Calculated properties

Q: What does vdW-DF3-opt1 give for trigonal Ba$_{3}$Sc$_{2}$WO$_{9}$ (space group P$\bar{3}$m1, No. 164)?
A: The mean electron effective mass is 0.76 m_e.

Task: estimate the r²SCAN+rVV10 result for NaAu2AlF6 (space group R-3).
Answer: mean electron effective mass 0.53 m_e